First-principles data

## ZnAg2La in R-3m, on the lattice of SrAg2Zn
r2SCAN results
density of states N(E) averaged over approximately EF ± 0.2 eV: 0.876 states/eV per atom
average electron speed at the Fermi level: 4.178 10⁵ m/s
direction-averaged ωp: 4.880 eV
unscreened plasma energy in the basal plane: 5.496 eV
Drude plasma frequency for light polarized along c: 3.319 eV
bulk resistivity × MFP, directional mean: 11.62 10⁻¹⁶ Ω m²

## In2Sc6O in Fm-3m
TM results
density of states N(E) averaged over approximately EF ± 0.2 eV: 1.097 states/eV per atom

## NiLiO2 in P21/c
LDA+U+SOC results
net spin moment: 0.2 Bohr magnetons per atom

## FeNaO6I in P312
HSE06 results
lattice constant a: 4.968 Å
unit-cell edge length c: 5.260 Å
density: 4.457 g/cm^3
mean distance to the closest neighbouring atom: 1.937 Å

## HfSe3 in P21/m, -1.5% biaxial strain in the (001) plane, other dimensions held
HSE06+D3(BJ) results
remark: doubtful: the result may have an error that comes from the set-up or the analysis
calculated lowest direct band-gap energy E_dir: 0.736 eV
direction-averaged in-plane stress σip (positive for tension): -2.258 GPa

## AgPt2V in P4/mmm
LDA results
density of states N(E) averaged over approximately EF ± 0.2 eV: 0.691 states/eV per atom
average electron speed at the Fermi level: 4.815 10⁵ m/s

## ZrTiSnS6 in Cm
MACE-MPA-0+D3(BJ) (machine-learned potential) results
lowest Γ-point phonon frequency excluding acoustic modes (imaginary reported as negative): -32.47 cm^-1

## WAs2 in C2/m, +1% uniaxial strain along [010]
PBEsol results
density of states N(E) averaged over approximately EF ± 0.2 eV: 0.388 states/eV per atom
strain energy per atom: 1.086 meV per atom
uniaxial stress (+ tensile, − compressive): 1.984 GPa